HSE06 gives cubic BaZrO3 (space group Pm-3m) a static relative permittivity of 55.1. In the lab, BaZrO3 (Pm-3m) shows a static permittivity of 43 (perovskite, 298 K).